Compound  System  Theory  Remark  Shorter of the two reacting Ru-C distances at the TS [Å]  Longer of the two reacting Ru-C distances at the TS [Å]  Interatomic distance of the reacting Ru–Ru pair in the TS geometry [Å]
clean (0001) surface of ruthenium  reaction Ru(tmm)(CO)3 → Ru(tmm)(CO)2* + CO* (Ru(tmm)(CO)3 = tricarbonyl(trimethylenemethane)ruthenium) at a full inhibitor layer of bis(dimethylamino)dimethylsilane (bound by SiMe2(NMe2)2 → SiC6H17N2* + ½ H2; 1.9 per nm²), A = 1.57 nm² per cell  r2SCAN+rVV10  the inhibitors move aside, over an unknown barrier  1.87  2.56  2.76